α-GaN, As dopant on a N site next to a Li dopant on a Ga site, charge +1, spin 1/2, about C1 symmetry, nucleus: Ga with 4 N at 1.90 to 1.97 Å, 3.22 Å from the atom with the most spin by HSE06 (remark: a lower, rearranged state exists) -> e²qQ/h for ⁶⁹Ga -14.4 MHz, electric field gradient asymmetry parameter 0.45, Voronoi spin population of the atom -0.002 electrons, s-orbital spin population in the atom's PAW sphere -0.001 electrons, local p-channel spin population (PAW-sphere projection) -0.003 electrons